Computed values

Crystal, Symmetry, Case, expt., Functional, Result
B2 cesium bromide, -, (110) in-plane biaxial strain of +1.2%, unstrained CsBr (Pm-3m): band gap 7.3 eV, HSE06@PBE, calculated smallest direct gap 5.658 eV
monoclinic IrPd3GeSi3, Pm, -, -, r2SCAN, density of states within about 0.2 eV of the Fermi level 0.215 states/eV per atom
Ti2CN, P3m1, -2.4% uniaxial strain along [0001], -, PET-OMat-S (machine-learned potential), volume 9.8 Å³ per atom
InScN2, P3m1, +2% uniaxial strain along [1-100], -, PBE, mean electron mass 0.20 electron masses